According to optB86b-vdW, a bilayer of ZrSSe (Se-Zr-S from the bottom) on GaSe in AbbA CaB stacking (sites lettered from the bottom, anions in capitals, strained to a common lattice) (remark: not checked against measurements; sensitive to the choice of valence shells) has an energy relative to AbbA BcA stacking of 13.63 meV per unit cell and an interlayer spacing between the facing atomic planes of 3.182 Å.

At the LDA level, a parallel bilayer of CdI2-type ZnBr2 on GaSe in AbbA CaB stacking (sites lettered from the bottom, anions in capitals, strained to a common lattice) (remark: not checked against measurements) shows an energy relative to AbbA BcA stacking of 3.02 meV per unit cell, an interlayer spacing between the facing atomic planes of 3.144 Å, an electrostatic potential step (vacuum above minus below) of 115.4 mV, an interlayer shear mode of rigid layers of 13.4 cm-1 and an interlayer breathing mode of rigid layers of 25.9 cm-1.